Within r²SCAN+rVV10, Ac2SI2 [R-3m] is found to have a mean Bader charge (Ac) of 1.64 e, a mean Bader charge (S) of -1.79 e and a mean Bader charge (I) of -0.74 e.
Within r²SCAN+rVV10, C₃₆H₂₈CuN₂O₂ [P1̄, no. 2] is found to have a mean Bader basin volume (N) of 12.8 Å³, a mean Bader basin volume (H) of 6.8 Å³, a mean Bader basin volume (Cu) of 12.5 Å³, a mean Bader basin volume (C) of 10.6 Å³ and a mean Bader basin volume (O) of 14.4 Å³.
EuY2Te4 [P2/m] was studied in r²SCAN+rVV10, where its formation energy equals -1.76 eV/atom.
AgF₈Rb₆ [P1̄, no. 2] was studied in HSE06, where its computed band gap equals 2.91 eV.
Within r²SCAN+rVV10, AsTe₃Zr₃ [P2₁/m, no. 11] is found to have a volume of 25.9 Å³/atom.
CaF₆Sn [Fm3̄m, no. 225] was studied in r²SCAN, where its mean Bader basin volume (Ca) equals 12.0 Å³, its mean Bader basin volume (Sn) equals 9.2 Å³ and its mean Bader basin volume (F) equals 17.5 Å³.
Within r²SCAN, LiCa2Pt4Ge3 [P-4m2] is found to have a formation energy of -0.87 eV/atom.
AgBr₃Mg [P3̄1m, no. 162] was studied in r²SCAN+rVV10, where its field gradient Vzz (Br) equals -11.7 ×10²¹ V/m², its field gradient's asymmetry (Br) equals 0.91, its quadrupole coupling size (Br) equals 87.2 MHz and its highest NQR line (Br) equals 49.3 MHz.
Within r²SCAN+U, Ni₃O₈Te [P2, no. 3] is found to have an elastic constant (C46) of -12.1 GPa.
3R-LiS₂Ti [R3̄m, no. 166] was studied in r²SCAN, where its absorption of a small sphere in water (400 to 700 nm) equals 4.5 μm²/μm³ and its absorption of a small sphere in water (700 to 1350 nm) equals 13 μm²/μm³.
Within r²SCAN, La2AgZn3Al4 [P-4m2] is found to have an absorption of a small sphere in water (400 to 700 nm) of 14 μm²/μm³ and an absorption of a small sphere in water (700 to 1350 nm) of 5.5 μm²/μm³.
AlCuNiZr [F4̄3m, no. 216] was studied in r²SCAN, where its nearest neighbours (Ni–Al) equals 2.66 Å, its nearest neighbours (Zr–Cu) equals 2.66 Å and its nearest neighbours (Zr–Ni) equals 2.66 Å.
Within r²SCAN, Na₁₀Sn₁₂Sr [I4̄3m, no. 217] is found to have a mean Bader basin volume (Na) of 11.8 Å³, a mean Bader basin volume (Sr) of 19.6 Å³ and a mean Bader basin volume (Sn) of 48.0 Å³.
C₈H₂₄Cl₂CuN₄O₈ [P1̄, no. 2] was studied in r²SCAN+rVV10, where its energy above hull equals 528 meV/atom, its cohesive energy equals 3.76 eV/atom and its density equals 1.84 g/cm³.
Within r²SCAN, SiTiZn₂ [P4/mmm, no. 123] is found to have a permittivity at 633 nm (ε1) of 10 and a permittivity at 633 nm (ε2) of 19.
SrZn2AlGe [I4mm] was studied in r²SCAN, where its interband ε2 (3 eV) equals 19 and its interband ε2 (5 eV) equals 5.2.